Crystal  Symmetry  Case  Method  Result
HfZr3Pb2As2  P3m1, no. 156  on the lattice of HfZr3Sb2As2  SevenNet-0 (machine-learned potential)  elastic stiffness coefficient c44 63.60 GPa; Voigt-Reuss-Hill Poisson ratio ν_VRH 0.390
Sc2Rh4PbAl  P4/mmm, no. 123  -  MACE-MPA-0 (machine-learned potential)  elastic stiffness coefficient c44 87.92 GPa; Voigt-Reuss-Hill Poisson ratio ν_VRH 0.333; vL (polycrystal) 5.037 km s⁻¹; speed of sound (shear waves, polycrystal) 2.520 km s⁻¹; θD^el 332.3 K
BaSrZn2  R3m, no. 160  -  MACE-MPA-0 (machine-learned potential)  elastic stiffness coefficient c44 7.69 GPa; Voigt-Reuss-Hill Poisson ratio ν_VRH 0.264; vL (polycrystal) 2.604 km s⁻¹; speed of sound (shear waves, polycrystal) 1.474 km s⁻¹; θD^el 145.9 K
TiRhCoZn  F-43m, no. 216  -  DFT-PBEsol  elastic stiffness coefficient c44 107.4 GPa; Voigt-Reuss-Hill Poisson ratio ν_VRH 0.313; vL (polycrystal) 6.039 km s⁻¹; speed of sound (shear waves, polycrystal) 3.150 km s⁻¹; θD^el 449.4 K